{"compound": "monoclinic Sn₂InSbSe₅", "space_group": "P2₁", "system": "Tl_Sn (2-fold site), sublattice concentration 1/8", "method": "LDA", "remark": "doubtful: it includes the strain energy of another functional's geometry", "substitutional energy [eV]": 0.28}
{"compound": "1T-VSe₂", "system": "Bi_Se, sublattice concentration 1/18", "method": "HSE06+D3(BJ)", "remark": "doubtful: the cells may differ in a second way, such as a distortion that only some of them made, so their differences needn't come from the stated change", "substitutional energy [eV]": 0.43}